Computed values

At the PBEsol level, Bi2ScAlO6 [P4/mmm] shows an elastic constant C33 of 329.6 GPa, an elastic constant C44 of 84.89 GPa, a Poisson's ratio (Hill average) of 0.272, a longitudinal speed of sound in a polycrystal of 6.135 km/s, a transverse speed of sound in a polycrystal of 3.436 km/s and an elastic Debye temperature of 501.1 K.